At the LAK level, W2MoN3 in P-6m2 shows an electronic density of states near the Fermi level (within about 0.2 eV) of 0.538 states/eV per atom.

At the DFT-PBEsol level, Hf2ZrCN2 in No. 164 (ε_[0001] = +3%, uniaxial) shows a mean transverse strain ε_trans of -0.744 %.

According to SevenNet-0 (machine-learned potential), FeTi2S4 in No. 12 ((001)-plane biaxial strain: +3%, cell clamped out of plane) has a strain energy of 4.586 meV/atom and a ⟨σ∥⟩ (tension positive) of 1.325 GPa.

According to PW91, Mg2Pb in Fm-3m (-1.5% uniaxial strain along [001]) (remark: without LO-TO splitting) has a top zone-centre optical mode of 204 1/cm.

According to rev-vdW-DF2, MgSnO2 in No. 99 has an a-axis length of 3.868 Å, a cell parameter along the c axis of 4.800 Å, a mass per unit volume of 4.045 g/cm3 and an average nearest-neighbor distance of 2.056 Å.

At the DFT-r2SCAN level, Si2GeO6 in No. 21 (ε_biax = -2% in the (001) plane) shows a strain energy of 4.873 meV/atom and a ⟨σ∥⟩ (tension positive) of -2.525 GPa.

According to PW91, InTeCl in P63mc has an orientationally averaged effective hole mass (harmonic average) of 0.370 m0.

According to DFT-r2SCAN, B2 YAu in Pm-3m has an electronic density of states near the Fermi level (within about 0.2 eV) of 0.524 states/eV per atom and a Fermi velocity averaged over the Fermi surface of 6.925 10⁵ m/s.

According to PET-OMat-S (machine-learned potential), TaVSe5 in No. 107 (remark: without LO-TO splitting) has a top zone-centre optical mode of 277 1/cm.

According to DFT-PBE, AgCu3Ni2Sn2 in No. 38 has a first-shell Cu bond distance (max.) of 2.961 Å.

According to DFT-PBEsol, NbW3 in No. 166 has an electronic density of states near the Fermi level (within about 0.4 eV) of 1.064 states/eV per atom.

Measurements on TiN (Fm-3m) find a formation enthalpy of -336.6 kJ/mol (face-centred cubic, 298 K). According to DFT (LDA), TiN has a formation energy from the elements of -2.20 eV atom⁻¹.